With DFT-r2SCAN, we obtain for the (101) face of Pr₅GeSi₂ (I4/mcm) (top layer half a plane of Pr, then Pr and Si) an isotropic surface stress f (tensile positive) of 0.7 N/m. Calculations on the (101) face of YCoGa₅ (P4/mmm) (top layer half a plane of Y, then Ga) with DFT-r2SCAN yield an isotropic surface stress f (tensile positive) of 2.0 N/m. With DFT-r2SCAN, we obtain for the (100) face of SrPtAl₂ (Cmcm) (top layer SrPtAl₂, then SrPtAl₂) an isotropic surface stress f (tensile positive) of 0.7 N/m. Calculations on the (110) face of wurtzite-stannite Cu₂ZnSnS₄ (top layer S, then Zn) with DFT-r2SCAN yield an isotropic surface stress f (tensile positive) of -0.2 N/m. With DFT-r2SCAN, we obtain for the (111) face of cubic Laves phase ZrMo₂ (top layer half a plane of Mo, then Zr) an isotropic surface stress f (tensile positive) of 1.9 N/m. Calculations on the (100) face of Ca₂Pt₂Al (C2/c) (top layer Ca, then Pt) with DFT-r2SCAN yield an isotropic surface stress f (tensile positive) of 1.6 N/m. Calculations on the (101) surface of C2H3KS3 (P21/c) (ending in H over H (out of CH), CH (out of KCHS), S, S, KS (out of KCHS), C (out of CH) and H) with r²SCAN+rVV10 yield an isotropic surface stress f (tensile positive) of 0.1 N/m. With DFT-r2SCAN, we obtain for the (103) face of GdAu₂Si₂ (I4/mmm) (top layer Au, then Si) an isotropic surface stress f (tensile positive) of 1.2 N/m.